First-principles data

Within PET-OMAD-S+D3(BJ) (machine-learned potential), a sheet of InTe (on the lattice of InSe) (remark: without LO-TO splitting) is found to have a highest-frequency Γ mode without LO–TO splitting of 229 cm^-1.